DFT results

Q: What does DFT (LDA) give for CoNa₂Se₂ (space group Ibam, No. 72) (ferromagnetic alignment) (remark: doubtful)?
A: The atomic volume is 20 Å³ per atom.

Q: What does HSE06+D3 give for In3Al3Se2Te4 (space group Cm)?
A: The atomic volume is 32 Å³ per atom.

Q: What does rev-vdW-DF2 give for CCuNO (space group P2₁/m, No. 11) (remark: doubtful: it relaxed to a cell whose proportions differ from the given one's by over 8%)?
A: The atomic volume is 14 Å³ per atom.

Q: What does DFT-r2SCAN give for Ba₂In₇Sn (space group P4̄m2, No. 115) (-1.5% [110] uniaxial strain)?
A: The atomic volume is 30 Å³ per atom.